[DFT-PBEsol] orthorhombic VWSiGe3 (#38): incompressibility = 179 GPa
[AM05] cubic Ag3PSe4 (#215): incompressibility = 52 GPa
[PET-OMAD-S (machine-learned potential)] tetragonal CdGa3Ba (#107): incompressibility = 45 GPa
[DFT-PBEsol] rhombohedral BaP2B2O7 (#166): incompressibility = 106 GPa
[rVV10] Li2RuBr6 (R-3): incompressibility = 22 GPa
[rVV10] orthorhombic V3Ta3Se4 (#38): incompressibility = 72 GPa
[SevenNet-l3i5 (machine-learned potential)] Ba3In4O9 (R32): incompressibility = 104 GPa
[DFT-PBEsol] monoclinic Sn3Ge3Se3STe2 (#8): incompressibility = 42 GPa
[SevenNet-0 (machine-learned potential)] Mg4SiGeO8 (I-4): incompressibility = 94 GPa
[rVV10] monoclinic GaInSe3 (#11): incompressibility = 27 GPa
[DFT-PBEsol] tetragonal Nb2HfCN2 (#107): incompressibility = 297 GPa
[SevenNet-0 (machine-learned potential)] LiNb3O8 (Cm): incompressibility = 99 GPa
[SevenNet-l3i5 (machine-learned potential)] TaTiW3 (I4mm): incompressibility = 243 GPa
[PET-OMat-S (machine-learned potential)] trigonal In2AuNi2 (#156): incompressibility = 105 GPa
[DFT-PBEsol] tetragonal SnBeP2 (#122): incompressibility = 78 GPa
[DFT (r2SCAN)] monoclinic YLaSe4 (#12): incompressibility = 59 GPa
[MACE-MPA-0 (machine-learned potential)] tetragonal AuRu2Hf3 (#123): incompressibility = 159 GPa
[hybrid DFT (HSE06)] tetragonal ZnRh3Ag2 (#123) (remark: doubtful): incompressibility = 146 GPa
[SevenNet-0 (machine-learned potential)] tetragonal CrV3Mo2Nb2C4 (#107): incompressibility = 241 GPa
[DFT-PBEsol] monoclinic Al4GaP2N3 (#5): incompressibility = 137 GPa
[PET-OMat-S (machine-learned potential)] trigonal Pd2LaBaSb2 (#164): incompressibility = 62 GPa
[PET-OMat-S (machine-learned potential)] tetragonal Hf2GeSb3 (#115): incompressibility = 92 GPa
[DFT-PBEsol] NbW3 (P4/mmm): incompressibility = 290 GPa
[PET-OMAD-S (machine-learned potential)] Cu2HgSnTe4 (I-42m): incompressibility = 48 GPa